Calculations on Fe on Ga's site next to interstitial Li in wurtzite GaN in P63mc (charge +1, spin 5/2, about Cs symmetry) with PBEsol on HSE06 geometries yield an integrated spin density summed over all Fe sites of 3.83 electrons, an integrated spin density summed over all Ga sites of 0.17 electrons, an integrated spin density summed over all Li sites of 0.01 electrons and an integrated spin density summed over all N sites of 0.98 electrons.